Computed values

PBEsol predicts that hexagonal ZrPtGa intermetallic (P6₃/mmc) (uniaxial ε_[112̄0] = +1.5%, ε⊥ = 0) has a N(E) within ~0.2 eV of EF of 0.538 states/eV per atom, an elastic strain energy of 3.678 meV per atom and a stress along the uniaxial loading direction (positive for tension) of 4.436 GPa.
r2SCAN gives tetragonal Sc₂RuCd₂ intermetallic (I4/mmm) (lattice fixed to that of Sc₂RuZn₂) a N(E) within ~0.2 eV of EF of 0.355 states/eV per atom.
PBEsol gives YRh2NiB (P4/mmm) a N(E) within ~0.2 eV of EF of 0.064 states/eV per atom, a shear modulus (VRH average) of 85.78 GPa, a Hill-averaged Young's modulus of 223.8 GPa, a single-crystal elastic constant C11 of 361.6 GPa, a single-crystal elastic constant C12 of 121.2 GPa and a single-crystal elastic constant C13 of 108.0 GPa.
LDA gives monoclinic HfSnS₂Se₂ (Cm) a N(E) within ~0.2 eV of EF of 0.222 states/eV per atom.
optB88-vdW gives Ag2Te2Se (C2/m) (+3.6% shear strain between [100] and [010]) a N(E) within ~0.2 eV of EF of 0.618 states/eV per atom, an elastic strain energy of 0.125 meV per atom and a tangential stress of 0.085 GPa.
HSE06 predicts that tetragonal MnAg₂AuS₄ (manganese silver gold sulfide) (I4̄2m) has a N(E) within ~0.2 eV of EF of 0.334 states/eV per atom, a spin polarisation of the electronic states near the Fermi level of 76.90 % and a largest atomic spin magnetic moment of 3.841 μB.
PBEsol predicts that lithium niobate-type TiFeO₃ has a N(E) within ~0.2 eV of EF of 0.713 states/eV per atom and a largest atomic spin magnetic moment of 3.222 μB. Measurements on TiFeO3 (ilmenite, R-3) find an ordered moment of 4 μB (for Fe).
PBEsol predicts that tetragonal RuRh₄Al₅ intermetallic (P4/mmm) has a N(E) within ~0.2 eV of EF of 0.234 states/eV per atom, a shear modulus (VRH average) of 119.9 GPa, a Hill-averaged Young's modulus of 303.0 GPa, a single-crystal elastic constant C11 of 366.3 GPa, a single-crystal elastic constant C12 of 140.8 GPa and a single-crystal elastic constant C13 of 133.3 GPa.
LDA gives orthorhombic TiIrPtNi intermetallic (Pmmm) a N(E) within ~0.2 eV of EF of 0.764 states/eV per atom and a Fermi velocity averaged over the Fermi surface of 2.907 10⁵ m/s.
HSE06 gives hexagonal MoRu₂ intermetallic (P6₃/mmc) a N(E) within ~0.2 eV of EF of 0.738 states/eV per atom.
TASK gives BaMgInSn2 (I-4m2) a N(E) within ~0.2 eV of EF of 0.335 states/eV per atom.
HSE03+SOC gives tetragonal Ti₂WIn intermetallic (P4/mmm) (+2% axial strain in the [110] direction) a N(E) within ~0.2 eV of EF of 0.484 states/eV per atom, a Fermi velocity averaged over the Fermi surface of 4.036 10⁵ m/s, an elastic strain energy of 4.547 meV per atom and a stress along the uniaxial loading direction (positive for tension) of 4.207 GPa.
r2SCAN gives cubic Rb₂NaHgF₆ (rubidium sodium mercury fluoride) (Fm3̄m) (remark: doubtful: the average over energy may be far from the value at the Fermi level itself, and can even change the other way) a N(E) within ~0.2 eV of EF of 0.841 states/eV per atom.
WC+SOC predicts that hexagonal Be₅Sc intermetallic (P6/mmm) has a N(E) within ~0.2 eV of EF of 0.286 states/eV per atom.
r²SCAN+SOC gives orthorhombic ordered RuCuZn₁.₅Cd₀.₅ (Fmmm) ((001) plane strained biaxially by +2%) a N(E) within ~0.2 eV of EF of 0.412 states/eV per atom, an elastic strain energy of 8.642 meV per atom and a ⟨σ∥⟩ (tension positive) of 4.681 GPa.
PBEsol gives tetragonal ZnNi₂Ga intermetallic (P4/mmm) a N(E) within ~0.2 eV of EF of 0.539 states/eV per atom, a Fermi velocity averaged over the Fermi surface of 5.169 10⁵ m/s, a shear modulus (VRH average) of 39.17 GPa, a Hill-averaged Young's modulus of 109.3 GPa, a single-crystal elastic constant C11 of 180.1 GPa and a single-crystal elastic constant C12 of 171.4 GPa.
r2SCAN gives tetragonal SrLa₃Zn₂ intermetallic (P4/mmm) a N(E) within ~0.2 eV of EF of 1.219 states/eV per atom, a Drude ħω_p (rms average over x, y and z) of 2.937 eV, an intraband plasma frequency ωp (E ∥ ab) of 3.265 eV, a ⟨ρλ⟩ (orientational average) of 16.39 10⁻¹⁶ Ω m², an in-plane ρ0 × λ (⊥ c) of 13.94 10⁻¹⁶ Ω m² and a product of resistivity and electron mean free path along the c direction of 25.30 10⁻¹⁶ Ω m².
HSE06 gives monoclinic TaVGe₂Si₂ (C2/m) a N(E) within ~0.2 eV of EF of 0.271 states/eV per atom.
r2SCAN predicts that cubic Ba₂ZrNbO₆ (barium zirconium niobium oxide) (Fm3̄m) (under an applied pressure of 6 GPa) has a N(E) within ~0.2 eV of EF of 0.209 states/eV per atom.
r2SCAN predicts that cubic ordered Ba₀.₅Ca₀.₅Zn₀.₅Cd₀.₅ (F4̄3m) has a N(E) within ~0.2 eV of EF of 0.793 states/eV per atom, a Fermi velocity averaged over the Fermi surface of 4.321 10⁵ m/s, a Drude ħω_p (rms average over x, y and z) of 3.898 eV and a ⟨ρλ⟩ (orientational average) of 17.01 10⁻¹⁶ Ω m².
HSE06 predicts that tetragonal TaNiCu₂ intermetallic (P4/mmm) (lattice fixed to that of TaNiAl₂) has a N(E) within ~0.2 eV of EF of 0.635 states/eV per atom and a Fermi velocity averaged over the Fermi surface of 4.234 10⁵ m/s.
LDA gives orthorhombic Fe₃PtPd₂ intermetallic (Cmmm) a N(E) within ~0.2 eV of EF of 0.702 states/eV per atom, a spin polarisation of the electronic states near the Fermi level of -42.51 % and a largest atomic spin magnetic moment of 2.788 μB.
rev-vdW-DF2 predicts that cubic LaRu intermetallic (Pm3̄m) has a N(E) within ~0.2 eV of EF of 0.758 states/eV per atom, a shear modulus (VRH average) of 23.99 GPa, a Hill-averaged Young's modulus of 66.66 GPa, a single-crystal elastic constant C11 of 151.0 GPa, a single-crystal elastic constant C12 of 74.89 GPa and a single-crystal elastic constant C44 of 17.47 GPa.
LDA gives NiGe2 (Fm-3m) (on the lattice of NiSi2) a N(E) within ~0.2 eV of EF of 0.309 states/eV per atom, a Fermi velocity averaged over the Fermi surface of 8.225 10⁵ m/s and a largest atomic spin magnetic moment of 0.000 μB.
PBEsol predicts that tetragonal AlW₂Mo₅ intermetallic (I4/mmm) has a N(E) within ~0.2 eV of EF of 0.673 states/eV per atom, a shear modulus (VRH average) of 110.3 GPa, a Hill-averaged Young's modulus of 290.0 GPa, a single-crystal elastic constant C11 of 415.2 GPa, a single-crystal elastic constant C12 of 175.8 GPa and a single-crystal elastic constant C13 of 198.7 GPa.
HSE06 gives IrCu2 (P-3m1) a N(E) within ~0.2 eV of EF of 0.513 states/eV per atom, a Fermi velocity averaged over the Fermi surface of 5.442 10⁵ m/s, a shear modulus (VRH average) of 89.82 GPa, a Hill-averaged Young's modulus of 235.2 GPa, a single-crystal elastic constant C11 of 402.7 GPa and a single-crystal elastic constant C12 of 151.6 GPa.
AM05 predicts that orthorhombic Au₂SiSe₃ (Imm2) has a N(E) within ~0.2 eV of EF of 0.260 states/eV per atom.
r2SCAN gives Sn2Si2CGe3 (Amm2) (at 2 GPa) a N(E) within ~0.2 eV of EF of 0.107 states/eV per atom.
PBEsol predicts that Ta3HfC4 (Pmmm) has a N(E) within ~0.2 eV of EF of 0.316 states/eV per atom, a shear modulus (VRH average) of 227.5 GPa, a Hill-averaged Young's modulus of 551.8 GPa, a Poisson's ratio (Voigt–Reuss–Hill average) of 0.213, a speed of sound (longitudinal, polycrystalline) of 6.617 km s⁻¹ and a transverse acoustic velocity vT in polycrystalline form of 3.996 km s⁻¹.
r²SCAN+rVV10 gives monoclinic VP₄ (vanadium phosphide) (C2/c) ((100) plane strained biaxially by -2.4%) a N(E) within ~0.2 eV of EF of 0.420 states/eV per atom.
optB88-vdW gives LaIrBiO6 (P312) a N(E) within ~0.2 eV of EF of 0.548 states/eV per atom, a spin polarisation of the electronic states near the Fermi level of -39.95 % and a largest atomic spin magnetic moment of 0.516 μB.
LDA gives cubic VRhCo₄ intermetallic (F4̄3m) (remark: doubtful) a N(E) within ~0.2 eV of EF of 1.703 states/eV per atom, a spin polarisation of the electronic states near the Fermi level of -56.85 % and a largest atomic spin magnetic moment of 1.396 μB.